| formula | symmetry | method | modulus of elasticity in shear [GPa] | Young's modulus [GPa] | Poisson's ratio ν | D_calc [g/cm³] | bulk modulus [GPa] | elastic anisotropy (universal index) | observed |
|---|---|---|---|---|---|---|---|---|---|
| Fe2 S3 Tl1 | P2_1/m, monoclinic | r²SCAN | 9.2 | 23.4 | 0.28 | 4.94 | 13.4 | 4.2 | Fe2 S3 Tl1 (picotpaulite): density 5.23 g/cm³ |